DFT results

Calculations on an O atom (bonded to 1 In and 2 Zn; 2.99 Å from the defect) at an O vacancy (charge +2; the missing O was bonded to 4 In; nearest metals In at 2.3 Å, In at 2.4 Å, In at 2.5 Å, In at 2.8 Å and Zn at 3.4 Å) in amorphous In-Zn mixed oxide with a molar In-to-Zn ratio of 2:1 with HSE06 on r²SCAN geometries (remark: such values missed their lab check; a learned potential made the glass) yield a C_Q(¹⁷O) of 6.37 MHz.
With r²SCAN with semicore states, we obtain for an O atom (bonded to 2 In and 2 Ga at 1.96 to 2.35 Å) in amorphous In-Ga oxide (In:Ga = 1:5) (defect-free, quenched sample 4) (remark: such values missed their lab check; a learned potential made the glass) a C_Q(¹⁷O) of 3.35 MHz.
With HSE06 on r²SCAN geometries, we obtain for an O atom (bonded to 3 In; 2.78 Å from the defect) at an O vacancy (charge 0; the missing O was bonded to 3 In; nearest metals In at 1.6 Å, In at 1.9 Å, In at 2.3 Å, In at 3.3 Å and In at 3.5 Å) in amorphous In-Ga mixed oxide with a molar In-to-Ga ratio of 2:1 (remark: such values missed their lab check; a learned potential made the glass) a C_Q(¹⁷O) of 6.26 MHz.
With DFT-r2SCAN, we obtain for an O atom (bonded to 3 Ga; 3.66 Å from the defect) (the higher in coupling of 2 such) at interstitial H (charge -1; as a hydroxyl; nearest metals Ga at 2.4 Å, Ga at 2.4 Å, Ga at 2.5 Å, Ga at 2.7 Å and In at 2.9 Å) in amorphous In-Ga mixed oxide with a molar In-to-Ga ratio of 1:2 (remark: such values missed their lab check; a learned potential made the glass; metals trap two of the electrons, and in HSE06 such forms are almost never as stable as charge +1; includes a lasting rearrangement of the glass) a C_Q(¹⁷O) of 5.72 MHz and an electric field gradient asymmetry parameter of 0.07.